Computed values

| compound | symmetry | system | functional | remark | result |
|---|---|---|---|---|---|
| RuNiCu₂(11-20) surface | R3m, No. 160 | 7.7 Å thick | SOGGA | doubtful: it includes the strain energy of another functional's geometry | surface energy 2.57 J/m2 |
| Zr₄CoPt(100) surface | I422, No. 97 | 6.5 Å thick | DFT (LDA) | - | density of states within about 0.2 eV of the Fermi level 1.211 states/eV per atom |
| Ta₂Sn₃Se₁₀ | P-1, No. 2 | neutral Ta monovacancy (V_Ta), relative to the pure elements, supercell of 30 atoms | rVV10 | - | formation energy 3.26 eV |
| T′-La2CuO4 | I4/mmm | Mo substituting for La, 1 in 10 | DFT-HSE06 | doubtful | substitution energy 3.79 eV |
| TiTa | P4/nmm | (001) surface, 19.3 Å film | vdW-DF3-opt1 | - | work function 3.53 eV |
| CrCoPt₂ | P4/mmm, No. 123 | Ir atom occupying a Co lattice site (Ir_Co), site fraction 1/8 | DFT-r2SCAN | doubtful | lattice constant a 3.855 Å; lattice constant c 3.761 Å; mean distance from the doped site to its 12 nearest neighbours 2.715 Å; change in volume per atom 0.595 % |
| Ti₃MnRh₂ | P4/mmm, No. 123 | neutral Ti on the Mn site (Ti_Mn), relative to the pure elements, supercell of 24 atoms | MACE-MPA-0 (machine-learned potential) | - | formation energy 1.13 eV |
| TaW₂ | P6₃/mmc, No. 194 | - | EAM (force field) | - | elastic constant C44 84.90 GPa; Poisson's ratio (Hill average) 0.321; longitudinal speed of sound in a polycrystal 4.612 km/s; transverse speed of sound in a polycrystal 2.369 km/s; elastic Debye temperature 302.7 K |